- HfCp(NMe2)3 adsorbed on Si(100)-(2×1), with one H on each dimer atom, adsorbed without dissociation, 0.85/nm²: r²SCAN+rVV10 deformation energy of the surface 0.01 eV, energy cost of distorting the adsorbate from its free geometry to its adsorbed geometry 0.02 eV, E_int between the deformed adsorbate and surface -0.65 eV, non-local dispersion part of the adsorption energy -0.52 eV
- low-quartz SiO2 (0001) surface covered with geminal silanols at 9.7 OH groups per nm², etch step (*O)2SiF2 + SF4(g) → (*O)SiF3 + *OSF3 (SF4 breaking the Si-O back bond), simulation box with 1.44 nm² in-plane area: HSE06-D3(BJ)//r²SCAN+rVV10 calculated gap between the highest occupied and lowest unoccupied levels of the thin slab before reaction, including surface states 7.41 eV, highest occupied level of the slab relative to the vacuum level before reaction -9.11 eV, vacuum-aligned LUMO level of the starting slab -1.70 eV, calculated bandgap of the thin slab with surface states in the adsorbed-product configuration 6.69 eV
- NF3 on 2×1-reconstructed Si0.5Ge0.5(100) with both atoms of each dimer capped by one H, adsorbed without dissociation, 0.82/nm²: HSE06-D3//r²SCAN+rVV10 (remark: not checked against measurements; one random arrangement of the alloy; at best metastable, as a reacted form is lower in r2SCAN+rVV10) adsorption energy E_ads (negative = exothermic) -0.12 eV
- surface reaction CCHC(O)CHC_ads → CCHCO_ads + CHC_ads over Ru(0001): RPBE//rev-vdW-DF2 activation energy (E_a) relative to the adsorbed reactant state 1.17 eV
- C2H4 on clean W(110), adsorbed without dissociation, 0.88/nm²: vdW-DF2 d_min(C_ads-W_surf) 2.24 angstrom
- orthorhombic RhSi (space group Pnma), Si_Rh–V_Rh defect complex: PBEsol + transition-state theory with r²SCAN vibrations (remark: the same calculation in r2SCAN missed its lab check on diffusion in compounds; a lower path may exist) base-10 logarithm of the b-axis defect diffusivity in cm²/s at 300 °C -24.3
- a-InGaZnO4 at a low density of 5.24 g/cm³, Ga atom (bonded to 4 O at 1.80 to 1.89 Å) (the higher in coupling of 2 such), undefected host, quenched structure no. 2: HSE06 on r²SCAN geometries (remark: such values missed their lab check; a learned potential made the glass) ⁷¹Ga QCC (C_Q) 29.1 MHz
- IrI3 adsorbed at the (011) face of IrSi with Si termination (axis convention b < a < c): RPBE//rev-vdW-DF2 (remark: the same calculation in rev-vdW-DF2 missed its lab check) E_ads (negative if bound) -3.52 eV, formation energy w.r.t. Ir(s) + HI(g) + H2(g) -1.99 eV
- metal-insulator-metal stack (amorphous Al2O3, TaN(001) electrodes, O excess of 4.8 atoms/nm²), O atom (bonded to 3 Al at 1.74 to 1.84 Å; 4.3 Å into the amorphous Al2O3 from the electrode's outer plane) in a stack: LAK ΔSCF on r²SCAN geometries (remark: atoms' shifts narrowly missed their lab check; one small model of the interface; the stack has a lower, rebuilt form; the shift's zero is unsure by a few tenths of an eV) O 1s binding energy shift relative to the average in amorphous Al2O3 at 3 to 5.5 Å from the metal -0.64 eV
- W(NtBu)2(NMe2)2 adsorbed on bare C54-TiSi2(001), adsorbed without dissociation, 0.64/nm²: rev-vdW-DF2 (remark: partly dissociated, with a bond stretched by over 18%; the thin slab distorts; the surface is metastable, as it has a lower form; a bond of the surface opens) d_min(N_ads-Ti_surf) 1.91 angstrom
- clean Co(0001) surface, reaction [C2H5O]* + Hf(NMe2)4 → NMe2* + [C2H5O]Hf(NMe2)3 (Hf(NMe2)4 = tetrakis(dimethylamido)hafnium) at a full inhibitor layer of ethanol (bound by EtOH → C2H5O* + ½ H2; 5.4 per nm²), 1.47 nm² supercell, gas pressure 10 Pa: transition-state theory on rev-vdW-DF2//r²SCAN+rVV10 (remark: not checked against measurements; an unconfirmed saddle; the separated products may be too high; with estimated vibrations) log10 of the net rate per site in s⁻¹ at 150 °C, ignoring competing reactions -28.0, log10 of the net rate per site in s⁻¹ at 250 °C, ignoring competing reactions -23.7, log10 of the net rate per site in s⁻¹ at 350 °C, ignoring competing reactions -20.7
- [B(C6H5O2)(OH)2] species in an aqueous medium, trigonal planar, singlet, ligand bound by 1 phenolic O, protonated at phenolic O; ligand, in any protonation state: catecholate: ωB97M-V/SMD//B3LYP-D4 with 12 explicit outer waters total outer-water charge (IAO) 0.11 e
- cubic Pt (space group Fm-3m), H at an interstitial site (H_i), lowest-energy site, H referenced to gas-phase H2: RPBE on rescaled r²SCAN geometries (remark: run without spin, though r2SCAN would give the crystal moments) energy of solution ΔE_sol (ZPE not included) 0.63 eV, solution energy with zero-point vibrational energy (ZPVE) evaluated at the r2SCAN level 0.68 eV
- hydroxylated m-ZrO2(-111) at a bridging OH coverage of 4.5 nm⁻², Zr atom (in C2H7NOZr; bonded to O and N, and to 3 O of the surface) of the adsorbed product of the step (O)2Zr(NMe2)2* + H2O → (O)2Zr(NMe2)(OH)* + HNMe2 (earlier: Zr(NMe2)4 binds at O-H and loses NMe2 as HNMe2, then the grafted group loses NMe2 as HNMe2 to another O-H), adsorbate coverage of 0.75 per nm²: r²SCAN+rVV10 (remark: the product may have lower forms) bond length d(Zr-O) 1.96 angstrom, bond length d(Zr-N) 2.34 angstrom, closest Zr–O contact distance to the surface 1.90 angstrom, distance from Zr to the farthest surface O atom bonded to it 2.30 angstrom, height above the topmost non-hydrogen atom of the adsorbate-free surface 0.9 angstrom
- polar tetragonal (P4mm) PbZr0.5Ti0.5O3(001) slab between the (001) faces of two short-circuited platinum electrodes, 17 cation planes thick, ending in (Zr,Ti)O2, ordered alloy, fcc Pt strained to fit the film, abrupt single-domain model, planes counted from the interface that the polarization points away from: r²SCAN+rVV10 (remark: not checked against measurements) polar cation–anion off-centring along the film normal in cation layer 7 0.35 angstrom, polar cation–anion off-centring along the film normal in cation layer 8 0.47 angstrom, polar cation–anion off-centring along the film normal in cation layer 9 0.35 angstrom, polar cation–anion off-centring along the film normal in cation layer 10 0.47 angstrom, polar cation–anion off-centring along the film normal in cation layer 11 0.35 angstrom, polar cation–anion off-centring along the film normal in cation layer 12 0.47 angstrom
- amorphous HfO2 surface with an OH density of 6.7 nm⁻², reaction OH* + Si(nBu)(OH)3 → C4H11O3Si* + H2O (Si(nBu)(OH)3 = butyltrihydroxysilane), 1.19 nm² supercell, gas pressure 10 Pa: transition-state theory on rev-vdW-DF2//r²SCAN+rVV10 (remark: not checked against measurements; one patch of a glass that a learned potential made; with estimated vibrations) Arrhenius activation energy of the gaseous product's desorption step, 250 °C 0.88 eV, log10 of the desorption rate constant of the gaseous product in s⁻¹ at 250 °C 8.0